Calculations on an isolated pair of neutral As and Tl atoms (lowest electronic state found, head-on collision, by centre-of-mass energy) with scalar-relativistic MP2 (remark: not checked against measurements) yield an apsis of the collision at 300 eV of 0.939 Å.